We ran PBE+D4 on Ca2AuGaO4 (space group P4/mmm) (remark: doubtful: it includes the strain energy of another functional's geometry) and found that its formation energy from the elements is -1.72 eV atom⁻¹.